{"formula": "HfPtPd₂", "sg": "P4/mmm, #123", "xc": "SevenNet-0 (machine-learned potential)", "shear modulus (VRH average) [GPa]": 57.06, "Hill-averaged Young's modulus [GPa]": 156.4, "elastic constant C11 [GPa]": 279.7, "elastic constant C12 [GPa]": 189.5, "elastic constant C13 [GPa]": 158.9, "elastic constant C33 [GPa]": 253.1}
{"formula": "NiSnO₃", "sg": "R3c, #161", "xc": "DFT (PBEsol)", "remark": "not the ground state", "shear modulus (VRH average) [GPa]": 80.57, "Hill-averaged Young's modulus [GPa]": 211.4, "elastic constant C11 [GPa]": 310.2, "elastic constant C12 [GPa]": 150.2, "elastic constant C13 [GPa]": 137.2, "elastic constant C33 [GPa]": 238.2}
{"formula": "MgSc₂HfO₆", "sg": "R3, #146", "xc": "DFT (PBEsol)", "shear modulus (VRH average) [GPa]": 80.42, "Hill-averaged Young's modulus [GPa]": 208.5, "elastic constant C11 [GPa]": 304.7, "elastic constant C12 [GPa]": 145.4, "elastic constant C13 [GPa]": 102.8}
{"formula": "FeGa₂S₄", "sg": "P4̄2m, #111", "xc": "MACE-MPA-0 (machine-learned potential)", "remark": "not the ground state", "shear modulus (VRH average) [GPa]": 23.04, "Hill-averaged Young's modulus [GPa]": 59.25, "elastic constant C11 [GPa]": 60.60, "elastic constant C12 [GPa]": 39.92, "elastic constant C13 [GPa]": 34.17, "elastic constant C33 [GPa]": 78.39}
{"formula": "ordered In₀.₆Al₀.₄P", "sg": "R3m, #160", "xc": "PET-OMat-S (machine-learned potential)", "shear modulus (VRH average) [GPa]": 36.33, "Hill-averaged Young's modulus [GPa]": 92.27, "elastic constant C11 [GPa]": 120.4, "elastic constant C12 [GPa]": 42.48, "elastic constant C13 [GPa]": 35.24, "elastic constant C33 [GPa]": 134.9}
{"formula": "Mg₂TaCu", "sg": "I4/mmm, #139", "xc": "EAM (force field)", "shear modulus (VRH average) [GPa]": 30.36, "Hill-averaged Young's modulus [GPa]": 80.32, "elastic constant C11 [GPa]": 122.7, "elastic constant C12 [GPa]": 43.88, "elastic constant C13 [GPa]": 64.74, "elastic constant C33 [GPa]": 89.92}
{"formula": "PbSiC", "sg": "Imm2, #44", "xc": "PET-OMat-S (machine-learned potential)", "shear modulus (VRH average) [GPa]": 37.55, "Hill-averaged Young's modulus [GPa]": 97.34, "ν_VRH": 0.296, "polycrystalline P-wave velocity [km/s]": 4.267, "speed of sound (shear waves, polycrystal) [km/s]": 2.297, "Debye temperature derived from elastic moduli [K]": 285.0}
{"formula": "Au₆InSn", "sg": "P6̄m2, #187", "xc": "MACE-MPA-0 (machine-learned potential)", "shear modulus (VRH average) [GPa]": 9.37, "Hill-averaged Young's modulus [GPa]": 27.21, "elastic constant C11 [GPa]": 127.8, "elastic constant C12 [GPa]": 101.1, "elastic constant C13 [GPa]": 89.56, "elastic constant C33 [GPa]": 88.63}
{"formula": "ZnPtSn", "sg": "F-43m", "xc": "PET-MAD-S 1.6 (machine-learned potential)", "shear modulus (VRH average) [GPa]": 12.60, "Hill-averaged Young's modulus [GPa]": 36.29, "elastic constant C11 [GPa]": 118.3, "elastic constant C12 [GPa]": 92.00, "elastic constant C44 [GPa]": 12.23, "ν_VRH": 0.440}
{"formula": "BeZnS₂", "sg": "Pmn2₁, #31", "xc": "SG4", "shear modulus (VRH average) [GPa]": 45.94, "Hill-averaged Young's modulus [GPa]": 117.2, "total energy with respect to the I4̄2d structure [meV/atom]": 12.64, "ν_VRH": 0.275, "polycrystalline P-wave velocity [km/s]": 6.510}
{"formula": "LuRhAu₂", "sg": "P4/mmm, #123", "xc": "PET-OMat-S (machine-learned potential)", "shear modulus (VRH average) [GPa]": 52.33, "Hill-averaged Young's modulus [GPa]": 139.3, "elastic constant C11 [GPa]": 194.7, "elastic constant C12 [GPa]": 97.18, "elastic constant C13 [GPa]": 114.1, "elastic constant C33 [GPa]": 200.7}
{"formula": "NbPdGe", "sg": "P6̄2m, #189", "xc": "MACE-MPA-0 (machine-learned potential)", "shear modulus (VRH average) [GPa]": 65.16, "Hill-averaged Young's modulus [GPa]": 174.6, "elastic constant C11 [GPa]": 254.2, "elastic constant C12 [GPa]": 137.7, "elastic constant C13 [GPa]": 159.1, "elastic constant C33 [GPa]": 215.4}
{"formula": "BaRhAsO₆", "sg": "P312, #149", "xc": "optPBE-vdW", "shear modulus (VRH average) [GPa]": 39.55, "Hill-averaged Young's modulus [GPa]": 104.5, "elastic constant C11 [GPa]": 198.3, "elastic constant C12 [GPa]": 100.7, "elastic constant C13 [GPa]": 54.09, "elastic constant C33 [GPa]": 113.9}
{"formula": "BaRhAl6", "sg": "P4/mmm", "xc": "PET-OMAD-S (machine-learned potential)", "shear modulus (VRH average) [GPa]": 38.95, "Hill-averaged Young's modulus [GPa]": 98.57, "elastic constant C11 [GPa]": 125.7, "elastic constant C12 [GPa]": 35.92, "elastic constant C13 [GPa]": 49.20, "elastic constant C33 [GPa]": 109.8}
{"formula": "NaAlS2", "sg": "I-42d", "xc": "PET-OMAD-S (machine-learned potential)", "shear modulus (VRH average) [GPa]": 13.91, "Hill-averaged Young's modulus [GPa]": 36.72, "elastic constant C11 [GPa]": 77.91, "elastic constant C12 [GPa]": 27.50, "elastic constant C13 [GPa]": 29.54, "elastic constant C33 [GPa]": 28.48}
{"formula": "ordered CdS₀.₆Te₀.₄", "sg": "R3m, #160", "xc": "DFT (PBEsol)", "shear modulus (VRH average) [GPa]": 15.30, "Hill-averaged Young's modulus [GPa]": 41.69, "elastic constant C11 [GPa]": 74.93, "elastic constant C12 [GPa]": 39.43, "elastic constant C13 [GPa]": 35.52, "elastic constant C33 [GPa]": 83.08}